{"compound": "Ta2O5", "space_group": "Cmmm", "system": "Pd substituting for Ta, 1 in 8", "method": "r²SCAN", "net spin moment of the cell [μB]": 1, "largest spin moment on one atom [μB]": 0.282}
{"compound": "lanthanum stannate (La2Sn2O7)", "space_group": "Fd-3m", "system": "Nb substitutional on Sn, site fraction 1/8", "method": "GGA-PBEsol", "remark": "doubtful", "net spin moment of the cell [μB]": 0.333, "largest spin moment on one atom [μB]": 0.174}
{"compound": "delafossite LaCuO2", "space_group": "R-3m", "system": "Se substituting for Cu, 1 in 8", "method": "GGA-PBEsol", "net spin moment of the cell [μB]": 1}
{"compound": "B2 TiCo", "system": "Lu substitutional on Ti, site fraction 1/16", "method": "GGA-PBEsol", "remark": "doubtful: two programs disagree under PBEsol", "net spin moment of the cell [μB]": 10.53}
{"compound": "NaScIn2Cl6", "space_group": "R3", "system": "neutral Sc antisite on the In site (site 1 of 2), 30-atom supercell", "method": "PBEsol+SOC", "remark": "doubtful: the moment doesn't fit the electron count, so bands are partly filled on this k-mesh", "net spin moment of the cell [μB]": 1.66, "largest spin moment on one atom [μB]": 0.587, "largest orbital moment on one atom, in size [μB]": 0.029}
{"compound": "CuZrBr6", "space_group": "C2", "system": "neutral Br vacancy (next to 1 Cu), 32-atom cell", "method": "r2SCAN+D3(BJ)", "net spin moment of the cell [μB]": 3, "largest spin moment on one atom [μB]": 0.481}
{"compound": "SrAgO2", "space_group": "C2/m", "system": "Pt substitutional on Ag (10-fold site), site fraction 1/6", "method": "TASK", "net spin moment of the cell [μB]": 0.998, "largest spin moment on one atom [μB]": 0.564}
{"compound": "Mn2Cr3FeO8", "space_group": "R-3m", "system": "neutral Cr vacancy, 28-atom cell", "method": "TASK", "remark": "doubtful: the moment doesn't fit the electron count, so bands are partly filled on this k-mesh", "net spin moment of the cell [μB]": 2.109, "largest spin moment on one atom [μB]": 4.498}
{"compound": "xenotime-type scandium orthoarsenate", "system": "neutral As vacancy, 36-atom supercell", "method": "r²SCAN", "net spin moment of the cell [μB]": 1, "largest spin moment on one atom [μB]": 0.405}
{"compound": "InGa5Sb6", "space_group": "P3m1", "system": "neutral Ga vacancy (site 5 of 5), 36-atom supercell", "method": "GGA-PBEsol", "remark": "doubtful: the moment doesn't fit the electron count, so bands are partly filled on this k-mesh", "net spin moment of the cell [μB]": 0.556, "largest spin moment on one atom [μB]": 0.064}
{"compound": "stannite Cu2HgSiTe4", "space_group": "I-42m", "system": "Mn substitutional on Hg, site fraction 1/4", "method": "BEEF-vdW", "net spin moment of the cell [μB]": 4.998, "largest spin moment on one atom [μB]": 4.203}
{"compound": "SnSi6", "space_group": "C2/m", "system": "neutral Si vacancy (site 4 of 6), 42-atom supercell", "method": "HSE", "remark": "doubtful", "net spin moment of the cell [μB]": 0.000}
{"compound": "Hg3Zn3S4Se2", "space_group": "Pmm2", "system": "Sb substituting for S (site 1 of 4), 1 in 8", "method": "HISS", "remark": "doubtful", "net spin moment of the cell [μB]": 1}
{"compound": "Zr3S4Se2", "space_group": "P-3m1", "system": "vanadium substitutional on Zr (next to 6 S), doped with 16.7% vanadium", "method": "r²SCAN", "net spin moment of the cell [μB]": 1, "largest spin moment on one atom [μB]": 1.569}
{"compound": "SnClBr", "space_group": "Pnma", "system": "neutral Cl self-interstitial, 24-atom supercell", "method": "LDA", "remark": "doubtful", "net spin moment of the cell [μB]": 0.000, "largest spin moment on one atom [μB]": 0.000}
{"compound": "MgTi2O4", "space_group": "I41/amd", "system": "Fe substitutional on Mg, site fraction 1/4", "method": "HSE", "net spin moment of the cell [μB]": 3.999, "largest spin moment on one atom [μB]": 3.515}
{"compound": "Ga7P4As3", "space_group": "Cm", "system": "neutral Ga vacancy (site 6 of 7), 42-atom supercell", "method": "r2SCAN+D3(BJ)", "remark": "doubtful: the moment doesn't fit the electron count, so bands are partly filled on this k-mesh", "net spin moment of the cell [μB]": 1.667, "largest spin moment on one atom [μB]": 0.285}
{"compound": "molybdenum(IV) bromide (MoBr4)", "space_group": "C2/m", "system": "neutral Mo vacancy, 30-atom supercell", "method": "r²SCAN", "remark": "doubtful: the cell, or its vacuum, may be too small for this result", "net spin moment of the cell [μB]": 4, "largest spin moment on one atom [μB]": 0.930}
{"compound": "fergusonite gadolinium orthotantalate", "space_group": "C2/c", "system": "Re substitutional on Ta, doped with 25% rhenium", "method": "GGA-PBEsol", "net spin moment of the cell [μB]": 30, "largest spin moment on one atom [μB]": 6.892}
{"compound": "Cd5B3O9Cl", "space_group": "Cm", "system": "neutral B vacancy (site 2 of 2), 36-atom cell", "method": "GGA-PBEsol", "net spin moment of the cell [μB]": 1, "largest spin moment on one atom [μB]": 0.364}
{"compound": "ordered In0.6Al0.4As0.4Sb0.6", "space_group": "R3m", "system": "Sn substitutional on Sb (site 1 of 3), doped with 16.7% tin", "method": "HSE", "remark": "doubtful: the moment doesn't fit the electron count, so bands are partly filled on this k-mesh", "net spin moment of the cell [μB]": 0.575, "largest spin moment on one atom [μB]": 0.299}
{"compound": "MgZnGa4O8", "space_group": "R3m", "system": "neutral Ga vacancy (6-fold site), 56-atom cell", "method": "optB88-vdW", "net spin moment of the cell [μB]": 3.001, "largest spin moment on one atom [μB]": 0.486}
{"compound": "Rb3CoH6", "space_group": "Fm-3m", "system": "neutral Rb vacancy (12-fold site), 40-atom supercell", "method": "r²SCAN", "net spin moment of the cell [μB]": 1, "largest spin moment on one atom [μB]": 0.285}
{"compound": "AgAlSe2O8", "space_group": "C2/m", "system": "Zn substitutional on Al, site fraction 1/4", "method": "DD-RSH-CAM", "net spin moment of the cell [μB]": 1}
{"compound": "YAlGeO5", "space_group": "Pbam", "system": "Sb substitutional on Ge, site fraction 1/4", "method": "r²SCAN", "net spin moment of the cell [μB]": 1, "largest spin moment on one atom [μB]": 0.136}
{"compound": "hafnon (hafnium orthosilicate)", "system": "Ba substitutional on Hf, site fraction 1/8", "method": "PBEsol+D3(BJ)-ATM", "net spin moment of the cell [μB]": 2, "largest spin moment on one atom [μB]": 0.153}
{"compound": "HP2-silicon(IV) sulfide", "system": "Re substitutional on Si (site 3 of 3), site fraction 1/12", "method": "GGA-PBEsol", "net spin moment of the cell [μB]": 1, "largest spin moment on one atom [μB]": 0.462}
{"compound": "Cu3InO6", "space_group": "C2/m", "system": "Hg substitutional on Cu (4-fold site), site fraction 1/9", "method": "GGA-PBEsol", "remark": "doubtful: two programs disagree under PBEsol", "net spin moment of the cell [μB]": 0.977, "largest spin moment on one atom [μB]": 0.384}
{"compound": "ordered SnGe0.5Si1.5N4", "space_group": "Cm", "system": "C substitutional on N (site 1 of 6), site fraction 1/16", "method": "GGA-PBEsol", "net spin moment of the cell [μB]": 0.957, "largest spin moment on one atom [μB]": 0.226}
{"compound": "PtS", "space_group": "P42/mmc", "system": "Mo substituting for Pt, 12.5% Mo", "method": "GGA-PBEsol", "remark": "doubtful: the moment doesn't fit the electron count, so bands are partly filled on this k-mesh", "net spin moment of the cell [μB]": 3.536, "largest spin moment on one atom [μB]": 2.081}
{"compound": "KLi2LuSb2", "space_group": "P-3m1", "system": "Hf substitutional on Lu, site fraction 1/4", "method": "optB88-vdW", "remark": "doubtful: the moment doesn't fit the electron count, so bands are partly filled on this k-mesh", "net spin moment of the cell [μB]": 0.890, "largest spin moment on one atom [μB]": 0.346}
{"compound": "ordered Hf0.5Ti0.5S0.5Se1.5", "system": "vanadium substitutional on Ti in a sheet, site fraction 1/6", "method": "r²SCAN", "remark": "doubtful: the moment doesn't fit the electron count, so bands are partly filled on this k-mesh", "net spin moment of the cell [μB]": 1.425, "largest spin moment on one atom [μB]": 1.497}